Calculated properties

r²SCAN run on MnPt2Sn4 [R-3m], (10-11) surface, 11.1 Å film finished: N(E) within ~0.2 eV of E_F = 0.385 states/eV per atom, maximum local spin moment = 4.191 Bohr magnetons